Relaxed structures from a DFT study of the gas-phase insertion NiCl2 + SiCl2 → Ni(SiCl3)Cl

They can include metastable forms and fragments. Learned potentials proposed many of the starting structures.

The reactants' complex (4 Cl, 1 Ni and 1 Si atoms, triplet), relaxed in ωB97X-D3(BJ):
6
pbc="F F F"
Ni 0.433 0.338 -0.696
Cl 1.366 -0.329 1.372
Cl 1.112 1.153 -2.517
Cl -0.821 -1.654 -0.448
Si -0.829 -0.753 1.602
Cl -1.261 1.244 0.686
